HSE06 predicts that Cu2MgSiS4 (Pmn21) has an E_form of -0.86 eV/atom.